| Crystal | Symmetry | Case | Theory | Remark | Result |
|---|---|---|---|---|---|
| reconstructed OH-terminated amorphous InGaZnO4 surface with 0.9 HF/nm² added | - | recoil ejection of GaF from the surface, GaF launched as a whole along the outward normal, its Ga having 4 bonds to surface O and lying 1.70 Å below the outermost atom, 1.16 nm² surface cell, T = 0 K | r2SCAN meta-GGA | not checked against measurements; a learned potential made the glass | unrelaxed removal energy of neutral GaF (all atoms fixed) 8.63 eV |
| uncoated RuAl(110) substrate | - | ordered monolayer of the alkyne C6H10 (R-C≡CH → RCC* + ½ H2, R = butyl), surface density 5.32 molecules per nm², 2 in each cell | rev-vdW-DF2 | this kind of calculation missed its lab check; r2SCAN+rVV10's magnetism here may be an artefact | monolayer thickness (top atom of the uncoated surface to top atom of the molecules, excluding H) 6.9 Å |
| ZrS2 (zirconium disulfide) | P-3m1, no. 164 | 1T, tensile strain along [0001] with all other stresses allowed to relax | optB88-vdW | the same calculation in r2SCAN+rVV10 missed its lab check | ideal tensile strength σ_ideal at the first Cauchy stress maximum 1.69 GPa |
| ZrO2:(Ta,N) in the polar Pca2₁ phase, 6.25% cation-site Ta and 3.12% anion-site N | - | 0 GPa, one Zr30Ta2O62N2 quasirandom supercell, spatially uniform +P to −P switching, tetragonal pathway | r2SCAN+rVV10 | - | VTS per cation 33.87 Å^3; calculated Eg (at the transition state) 4.0 eV |
| amorphous In-Ga-O with In:Ga = 1:1 | - | In atom (bonded to 6 O; 3.38 Å from the defect) at an O vacancy holding one H (charge -1; as H on metal; the missing O was bonded to 2 In and 2 Ga; nearest metals Ga at 1.9 Å, In at 2.1 Å, In at 2.2 Å, Ga at 2.3 Å and Ga at 3.6 Å) | HSE06 on r2SCAN geometries | such values missed their lab check, which had only other elements; a learned potential made the glass; metals trap two of the electrons, and in HSE06 such forms are almost never as stable as charge +1; the sign means little, as η is near 1 | ¹¹⁵In quadrupolar coupling constant C_Q 200 MHz |
| amorphous In-Zn oxide (In:Zn = 1:5) | - | In atom (bonded to 6 O; 3.93 Å from the defect) at interstitial H (charge -1; as a hydroxyl; nearest metals Zn at 2.5 Å, Zn at 2.5 Å, Zn at 2.5 Å, Zn at 2.6 Å and Zn at 3.1 Å) | LAK on r2SCAN geometries | such values missed their lab check, which had only other elements; a learned potential made the glass; it may ionize in a larger cell; metals trap two of the electrons, and in HSE06 such forms are almost never as stable as charge +1 | ¹¹⁵In quadrupolar coupling constant C_Q 162 MHz |
| m-hafnium oxide | - | yttrium–zirconium complex (Y_Hf–Zr_Hf), charge 0, spin 1/2, about C1 symmetry, nucleus: Zr with 7 O at 1.99 to 2.26 Å, part of the defect, 3.72 Å from the atom with the most spin | DD-PBE0 on HSE06 geometries | - | spin density integrated over the atom's Voronoi cell -0.001 electrons |
| 4H-silicon carbide | - | fluorine–gallium complex (F_C–Ga_Si), energetically preferred configuration in each charge state | r2SCAN meta-GGA | not checked against measurements | (+2/0) defect level above the top of the valence band 1.17 eV; pressure coefficient of the energy separation from the VBM up to the (+2/0) level 3 meV/GPa; pressure coefficient of EC − ε(+2/0) -1 meV/GPa |
| AlInP2 | P-4m2, no. 115 | iridium incorporated on the aluminum sublattice, μi = μi(pure element) for every species | r2SCAN with HSE06 band edges | a lower state may be missing; not checked against measurements | energy of defect formation with the Fermi level at the gap centre 2.40 eV; ground-state defect charge for EF − EV = Eg/2 0.00 e |
| P-3m1 hexagonal La2O3 (0001) film, free-standing, 4 cation layers | - | planes indexed in a 3.9 × 3.9 × 6.1 Å lattice, (2×2) surface mesh, loading of 3 HF/53 Å² on each face | r2SCAN+rVV10 | not checked against measurements; the film left that phase as it relaxed, and what it became depends on the search; the phase may yet survive in DFT | average surface M–F_3c bond length 2.59 Å; mean Bader charge of 3-coordinate fluorine at the surface -0.84 e; average surface M–O_3c bond length 2.32 Å; mean Bader charge of 3-coordinate oxygen at the surface -1.33 e; average surface M–O_4c bond length 2.42 Å; mean Bader charge of 4-coordinate oxygen at the surface -1.35 e |
| oxygen interstitial defect in a-In-Ga-O, In/Ga = 1/5 | - | - | r2SCAN meta-GGA | a learned potential made the glass; not checked against measurements; a lower hop is often missed | standard deviation over sites of the lowest single-hop barrier (charge -2, the spare oxide ion moves on) 0.25 eV |
| O diffusing outward at the Ru(10-11) surface | - | from the preferred subsurface site in the top 2.15 Å to the preferred adsorption site, at 1.5 O atoms per nm² | BEEF-vdW + harmonic transition-state theory on rescaled rev-vdW-DF2 geometries and vibrations | the same calculation in rev-vdW-DF2 missed its lab check | base-10 logarithm of the rate constant in s⁻¹ at 200 °C 13.0; base-10 logarithm of the rate constant in s⁻¹ at 300 °C 13.1; base-10 logarithm of the rate constant in s⁻¹ at 400 °C 13.1 |